Simulation summary

| formula | space group | case | method | result | experiment |
|---|---|---|---|---|---|
| ZrGeTe$_4$ | Cmc2$_1$ | Sb$_{Te}$ (site 1 of 4), 1 of 24 replaced | r²SCAN+D3(BJ) | lattice constant a 3.971 Å; lattice constant b 16.23 Å; lattice constant c 11.08 Å; mean distance from the doped site to its 3 nearest neighbours 2.919 Å; change in volume per atom -0.726 % | - |
| AuGa$_2$ | Fm-3m | - | r2SCAN | lattice constant a 6.105 Å; density 9.821 g/cm³; mean distance to the nearest neighbour 2.643 Å; mean distance from Ga to its 4 nearest neighbours 2.643 Å | a = 6.076 Å (C1) |
| Zn3SSe2 | P3m1 | P substituting for S, 1 in 4 | r2SCAN | lattice constant a 3.944 Å; lattice constant c 9.645 Å; mean distance from the doped site to its 4 nearest neighbours 2.321 Å; change in volume per atom 0.047 % | - |
| lead zirconate titanate 50/50 | Pmm2 | Bi$_{Pb}$, 1 of 6 replaced | PBE | lattice constant a 4.119 Å; lattice constant b 8.057 Å; lattice constant c 4.313 Å; mean distance from the doped site to its 4 nearest neighbours 2.301 Å; change in volume per atom -0.767 % | - |